{"formula": "Ga₃B₄P₇", "sg": "I4̄m2, tetragonal", "case": "at 3 GPa", "xc": "DFT-HSE06", "remark": "without LO-TO splitting", "ω_max(Γ) [1/cm]": 754}
{"formula": "KHI2", "sg": "I4/mcm", "case": "-1.5% biaxial strain in the (001) plane", "xc": "vdW-DF3-opt1", "frequency of the lowest Γ-point optical mode (negative values denote imaginary frequencies) [1/cm]": 27.76}